Calculated properties

Within r2SCAN+U, potassium uranium plutonium oxide (K₂UPuO₆) (Fm3̄m, cubic) is found to have a magnitude of the O quadrupole coupling constant of 1.35 MHz and a highest O NQR frequency of 0.403 MHz.

Within r2SCAN+rVV10, FO₂SeTl (P2₁/m, monoclinic) is found to have a magnitude of the O quadrupole coupling constant of 7.58 MHz, a highest O NQR frequency of 2.20 MHz, an electric field gradient V_zz at F of 16.7 ×10²¹ V/m² and an EFG asymmetry (F) of 0.02.

LaMg₂Ag intermetallic (Cmcm, orthorhombic) was studied in r²SCAN, where its magnitude of the Mg quadrupole coupling constant equals 2.54 MHz, its highest Mg NQR frequency equals 0.711 MHz, its electric field gradient V_zz at Ag equals 12.2 ×10²¹ V/m² and its EFG asymmetry (Ag) equals 0.02.

lithium indium fluoride (LiInF₄) (Pbcn, orthorhombic) was studied in r²SCAN, where its magnitude of the In quadrupole coupling constant equals 111 MHz and its highest In NQR frequency equals 17.9 MHz.

Within r²SCAN, La₃Zn₂In intermetallic (P4/mmm, tetragonal) is found to have a magnitude of the In quadrupole coupling constant of 164 MHz and a highest In NQR frequency of 27.3 MHz.

Within r2SCAN+rVV10, ordered Rb₀.₅Na₀.₅CdSb (P3̄m1, trigonal) is found to have a magnitude of the Sb quadrupole coupling constant of 183 MHz and a highest Sb NQR frequency of 54.8 MHz.

Within r2SCAN+rVV10, thallium calcium indium chloride (Tl₂CaInCl₅) (Cmc2₁, orthorhombic) is found to have a magnitude of the In quadrupole coupling constant of 84.6 MHz and a highest In NQR frequency of 13.2 MHz.

gallium chromium titanium selenide (GaCrTi₃Se₈) (R3m, rhombohedral) was studied in r²SCAN, where its magnitude of the Cr quadrupole coupling constant equals 3.27 MHz, its highest Cr NQR frequency equals 1.66 MHz, its electric field gradient V_zz at Ti equals 3.53 ×10²¹ V/m², its EFG asymmetry (Ti) equals 0.45, its magnitude of the Ti quadrupole coupling constant equals 21.1 MHz and its highest Ti NQR frequency equals 4.42 MHz.

Hf₂Ni₄ZnIn intermetallic (P3̄m1, trigonal) was studied in r²SCAN, where its magnitude of the Zn quadrupole coupling constant equals 23.4 MHz, its highest Zn NQR frequency equals 7.03 MHz, its electric field gradient V_zz at In equals 19.2 ×10²¹ V/m², its EFG asymmetry (In) equals 0.00, its magnitude of the In quadrupole coupling constant equals 358 MHz and its highest In NQR frequency equals 59.6 MHz.

Within r²SCAN, BaSb2O6 (P-31m) is found to have a magnitude of the Sb quadrupole coupling constant of 41.7 MHz, a highest Sb NQR frequency of 12.5 MHz, an electric field gradient V_zz at O of 8.39 ×10²¹ V/m², an EFG asymmetry (O) of 0.97, a magnitude of the O quadrupole coupling constant of 5.19 MHz and a highest O NQR frequency of 1.38 MHz.

Within r²SCAN, CaCoIrGe2 (I-4m2) is found to have a magnitude of the Co quadrupole coupling constant of 32.1 MHz, a highest Co NQR frequency of 6.87 MHz, an electric field gradient V_zz at Ge of 5.71 ×10²¹ V/m², an EFG asymmetry (Ge) of 0.59, a magnitude of the Ge quadrupole coupling constant of 27.0 MHz and a highest Ge NQR frequency of 4.38 MHz.

Within r2SCAN+U+rVV10, CuFHO (P2₁/c, monoclinic) is found to have a magnitude of the O quadrupole coupling constant of 4.33 MHz, a highest O NQR frequency of 1.29 MHz, an electric field gradient V_zz at H of 3.05 ×10²¹ V/m², an EFG asymmetry (H) of 0.01, a magnitude of the H quadrupole coupling constant of 0.211 MHz and a highest H NQR frequency of 0.159 MHz.

Within r²SCAN, Ca2OsIO6 (C2/m) is found to have a magnitude of the I quadrupole coupling constant of 2740 MHz and a highest I NQR frequency of 820 MHz.

Within r²SCAN, sodium copper oxide (NaCu₃O₂) (Ibam, orthorhombic) is found to have a magnitude of the O quadrupole coupling constant of 2.86 MHz and a highest O NQR frequency of 0.819 MHz.

Within r²SCAN, Mg₃Pt₃In intermetallic (R3̄m, rhombohedral) is found to have a magnitude of the In quadrupole coupling constant of 262 MHz and a highest In NQR frequency of 43.7 MHz.

copper zinc cobalt fluoride (CuZnCoF₆) (C2/c, monoclinic) was studied in r2SCAN+U, where its magnitude of the Zn quadrupole coupling constant equals 17.6 MHz, its highest Zn NQR frequency equals 5.18 MHz, its electric field gradient V_zz at Co equals 9.66 ×10²¹ V/m², its EFG asymmetry (Co) equals 0.23, its magnitude of the Co quadrupole coupling constant equals 98.1 MHz and its highest Co NQR frequency equals 20.9 MHz.

Within r²SCAN, ordered HfSb₀.₂₅As₀.₂₅P₀.₅ (P6̄m2, hexagonal) is found to have a magnitude of the As quadrupole coupling constant of 9.47 MHz, a highest As NQR frequency of 4.73 MHz, an electric field gradient V_zz at P of 0.52 ×10²¹ V/m² and an EFG asymmetry (P) of 0.00.

Pd2ZrAl (R-3m) was studied in r²SCAN, where its magnitude of the Zr quadrupole coupling constant equals 17.4 MHz, its highest Zr NQR frequency equals 5.21 MHz, its electric field gradient V_zz at Al equals 1.80 ×10²¹ V/m², its EFG asymmetry (Al) equals 0.00, its magnitude of the Al quadrupole coupling constant equals 6.37 MHz and its highest Al NQR frequency equals 1.91 MHz.

BrOPu (P4/nmm, tetragonal) was studied in r2SCAN+U, where its magnitude of the Br quadrupole coupling constant equals 44.2 MHz and its highest Br NQR frequency equals 22.3 MHz.

lanthanum nickel nitride (La₆Ni₂N) (P2₁/c, monoclinic) was studied in r²SCAN, where its magnitude of the N quadrupole coupling constant equals 0.371 MHz and its highest N NQR frequency equals 0.323 MHz.

NbVAl2 (P4/mmm) was studied in r²SCAN, where its magnitude of the V quadrupole coupling constant equals 3.39 MHz, its highest V NQR frequency equals 0.726 MHz, its electric field gradient V_zz at Al equals -2.40 ×10²¹ V/m², its EFG asymmetry (Al) equals 0.31, its magnitude of the Al quadrupole coupling constant equals 8.51 MHz and its highest Al NQR frequency equals 2.51 MHz.

bismuth scandium tungsten oxide (BiScWO₆) (P3̄1c, trigonal) was studied in r²SCAN, where its magnitude of the Sc quadrupole coupling constant equals 8.90 MHz, its highest Sc NQR frequency equals 1.91 MHz, its electric field gradient V_zz at W equals 5.87 ×10²¹ V/m², its EFG asymmetry (W) equals 0.00, its electric field gradient V_zz at O equals 3.62 ×10²¹ V/m² and its EFG asymmetry (O) equals 0.19.

ordered ZrGe₀.₅Si₀.₅Se (P4̄m2, tetragonal) was studied in r²SCAN, where its magnitude of the Ge quadrupole coupling constant equals 62.1 MHz, its highest Ge NQR frequency equals 10.4 MHz, its electric field gradient V_zz at Si equals -5.81 ×10²¹ V/m², its EFG asymmetry (Si) equals 0.00, its electric field gradient V_zz at Se equals -3.04 ×10²¹ V/m² and its EFG asymmetry (Se) equals 0.14.

Sr₂Ca₂Pt₃ intermetallic (R3̄m, rhombohedral) was studied in r²SCAN, where its magnitude of the Ca quadrupole coupling constant equals 1.77 MHz and its highest Ca NQR frequency equals 0.380 MHz.